Calculated properties

Compound; Symmetry; Theory; Elastic stiffness constant C44 [GPa]; Poisson's ratio (Voigt–Reuss–Hill average); Longitudinal sound speed in the polycrystalline material [km/s]; Polycrystalline transverse sound velocity [km/s]; θD from elastic constants [K]
CoPt4Ni4; No. 139; MACE-MPA-0 (machine-learned potential); 104.0; 0.342; 4.628; 2.269; 320.2